DFT results

formula, space group, method, density of states within about 0.4 eV of the Fermi level [states/eV per atom], energy of mixing from Ta3Sn and Ta3Au in the Pm-3n structure [meV/atom]
Ta6SnAu, Pm-3, SG4, 1.177, 31.18